{"compound": "3R-stacked bilayer MoS2 (AbA BcB)", "system": "1 GPa pressure applied perpendicular to the layers, first letter is the lowest site, anion sites in capitals", "method": "r2SCAN+rVV10", "remark": "not checked against measurements", "energy of the valence band top at the Gamma point measured from the vacuum level above [eV]": -5.660, "fraction of the VBM state localized on layer 1 from the bottom [%]": 46, "fraction of the VBM state localized on layer 2 from the bottom [%]": 54, "E_C(K) − E_vac,top [eV]": -4.462, "layer-resolved CBM weight (layer 1, numbered bottom to top) [%]": 100, "layer-resolved CBM weight (layer 2, numbered bottom to top) [%]": 0.00}
{"compound": "a 5-layer stack of WS2 in AbA CaC AbA CaC AbA stacking", "system": "sites lettered from the bottom, anions in capitals", "method": "rev-vdW-DF2", "remark": "not checked against measurements", "valence band maximum with respect to the top-surface vacuum level [eV]": -5.386, "CBM vs. vacuum (top surface) [eV]": -4.302}
{"compound": "bilayer of α-In2Se3 (fourfold side down) on α-In2Se3 (fourfold side up) in AcBbA BaAcB stacking", "system": "stacking listed bottom to top, anions in uppercase", "method": "rev-vdW-DF2 with spin-orbit coupling", "remark": "not checked against measurements", "energy of the valence band top at the Gamma point measured from the vacuum level above [eV]": -6.424, "fraction of the VBM state localized on layer 1 from the bottom [%]": 50, "fraction of the VBM state localized on layer 2 from the bottom [%]": 50, "conduction band minimum at Γ relative to the top vacuum level [eV]": -5.989, "layer-resolved CBM weight (layer 1, numbered bottom to top) [%]": 50, "layer-resolved CBM weight (layer 2, numbered bottom to top) [%]": 50}
{"compound": "4-layer stack of H-MoTe2 in AbA CaC AbA BcB stacking", "system": "stacking listed bottom to top, anions in uppercase", "method": "r2SCAN+rVV10", "remark": "not checked against measurements", "energy of the valence band top at the Gamma point measured from the vacuum level above [eV]": -5.060, "fraction of the VBM state localized on layer 1 from the bottom [%]": 4, "fraction of the VBM state localized on layer 2 from the bottom [%]": 24, "fraction of the VBM state localized on layer 3 from the bottom [%]": 50, "fraction of the VBM state localized on layer 4 from the bottom [%]": 22, "conduction band edge at a fraction 0.60 of the path from Γ to K with respect to the vacuum level above the slab [eV]": -4.037}